Simulation summary

Task: estimate the PBEsol at r2SCAN's lattice result for the C_As–Li_i complex in zinc-blende GaAs (C3v-symmetric defect, net charge 0).
Answer: d(Li–C) at the defect (64-atom host supercell, 1 k-point) 2.249 Å and C–Ga separation averaged over 4 neighbours of the defect's carbon atom (64-site supercell, single-k-point sampling) 2.087 Å